When Y4N3S (P6_3/mmc, No. 194) is calculated with r²SCAN, the elastic constant (C11) is 275 GPa, the elastic constant (C12) is 78.8 GPa, the elastic constant (C13) is 75.9 GPa, the elastic constant (C33) is 278 GPa and the elastic constant (C44) is 102 GPa.

When C14H19NO5 (P1, No. 1) is calculated with r2SCAN+rVV10, the elastic constant (C44) is 6.0 GPa, the elastic constant (C55) is 9.1 GPa, the elastic constant (C66) is 5.8 GPa, the elastic constant (C14) is 1.5 GPa, the elastic constant (C15) is -3.1 GPa and the elastic constant (C16) is -1.4 GPa.

We ran r2SCAN+rVV10 on α-Tl2Te2O5 and found that its elastic constant (C11) is 35.5 GPa, its elastic constant (C12) is 11.2 GPa, its elastic constant (C13) is 17.4 GPa, its elastic constant (C22) is 53.7 GPa, its elastic constant (C23) is 19.4 GPa and its elastic constant (C33) is 38.4 GPa.

When GaPt4Ti5 (P4/mmm, No. 123) is calculated with r²SCAN, the elastic constant (C11) is 362 GPa, the elastic constant (C12) is 60.9 GPa, the elastic constant (C13) is 128 GPa, the elastic constant (C33) is 301 GPa, the elastic constant (C44) is 112 GPa and the elastic constant (C66) is 51.2 GPa.

When ZnMg5Ca6 (Cmmm, No. 65) is calculated with r²SCAN, the elastic constant (C11) is 58.7 GPa, the elastic constant (C12) is 2.4 GPa, the elastic constant (C13) is 21.4 GPa, the elastic constant (C22) is 58.1 GPa, the elastic constant (C23) is 21.9 GPa and the elastic constant (C33) is 38.9 GPa.

We ran r²SCAN on InMgGe (P-62m, No. 189) and found that its elastic constant (C11) is 82.1 GPa, its elastic constant (C12) is 52.1 GPa, its elastic constant (C13) is 34.5 GPa, its elastic constant (C33) is 86.9 GPa and its elastic constant (C44) is 18.1 GPa.

We ran r2SCAN+rVV10 on C12H22N10O8 (P-1, No. 2) and found that its elastic constant (C45) is 1.5 GPa, its elastic constant (C46) is -1.4 GPa and its elastic constant (C56) is -0.4 GPa.

We ran r²SCAN on Pt3Co3Ti2 (Pmmm, No. 47) and found that its elastic constant (C44) is 178 GPa, its elastic constant (C55) is 144 GPa and its elastic constant (C66) is 149 GPa.

We ran r²SCAN on PtPd4MgSb (P4/mmm, No. 123) and found that its elastic constant (C11) is 196 GPa, its elastic constant (C12) is 115 GPa, its elastic constant (C13) is 131 GPa, its elastic constant (C33) is 197 GPa, its elastic constant (C44) is 78.5 GPa and its elastic constant (C66) is 67.4 GPa.

When BaSF (C2/m) is calculated with r²SCAN, the elastic constant (C11) is 80.1 GPa, the elastic constant (C12) is 32.8 GPa, the elastic constant (C13) is 36.6 GPa, the elastic constant (C22) is 87.2 GPa, the elastic constant (C23) is 32.9 GPa and the elastic constant (C33) is 62.4 GPa.

We ran r²SCAN on Ru2La5 (C2/c, No. 15) and found that its elastic constant (C44) is 15.7 GPa, its elastic constant (C55) is 14.8 GPa, its elastic constant (C66) is 10.3 GPa, its elastic constant (C15) is 0.5 GPa, its elastic constant (C25) is -3.8 GPa and its elastic constant (C35) is -7.1 GPa.

We ran r2SCAN+rVV10 on C18H12N2O4Zn (P-1) and found that its elastic constant (C24) is -3.0 GPa, its elastic constant (C25) is -2.5 GPa, its elastic constant (C26) is 14.0 GPa, its elastic constant (C34) is 0.4 GPa, its elastic constant (C35) is -23.6 GPa and its elastic constant (C36) is 0.1 GPa.

When NiMo2P (C2/m, No. 12) is calculated with r²SCAN, the elastic constant (C44) is 108 GPa, the elastic constant (C55) is 106 GPa, the elastic constant (C66) is 86.2 GPa, the elastic constant (C15) is -26.0 GPa, the elastic constant (C25) is 23.4 GPa and the elastic constant (C35) is -18.0 GPa.

When Cu3Sr2P4 (Ibam, No. 72) is calculated with r²SCAN, the elastic constant (C11) is 149 GPa, the elastic constant (C12) is 49.6 GPa, the elastic constant (C13) is 51.0 GPa, the elastic constant (C22) is 137 GPa, the elastic constant (C23) is 54.6 GPa and the elastic constant (C33) is 122 GPa.

When thortveitite-type Ca2As2O7 is calculated with r²SCAN, the elastic constant (C11) is 169 GPa, the elastic constant (C12) is 50.4 GPa, the elastic constant (C13) is 65.0 GPa, the elastic constant (C22) is 122 GPa, the elastic constant (C23) is 80.4 GPa and the elastic constant (C33) is 124 GPa.

When Sc4Au3Sn (R-3m) is calculated with r²SCAN, the elastic constant (C11) is 161 GPa, the elastic constant (C12) is 79.8 GPa, the elastic constant (C13) is 67.4 GPa, the elastic constant (C33) is 89.4 GPa, the elastic constant (C44) is 24.1 GPa and the elastic constant (C14) is -16.4 GPa.